First-principles data

| Compound | Space group | Theory | Result |
|---|---|---|---|
| Cu3Ag | No. 2 | r²SCAN | bulk modulus 141 GPa |
| La3Fe2Cu2Si4 | No. 71 | r²SCAN | largest spin moment within a sphere 2.55 μB |